Crystal	Space group	Case	Method	Result
SnMoSe4	P21/m	-	PBE+D3(BJ)	lattice constant a 6.290 Å; lattice constant b 3.580 Å; lattice constant c 12.20 Å; density 6.505 g/cm³; mean distance to the nearest neighbour 2.615 Å; β of the conventional cell 99.48 °
Mg4Zn3O7	#166	substitutional aluminum on the zinc site (site 2 of 2), 11.1% Al-doped	DFT (PBE)	lattice constant a 3.038 Å; lattice constant c 52.05 Å; mean distance from the doped site to its 6 nearest neighbours 1.973 Å; change in volume per atom 0.518 %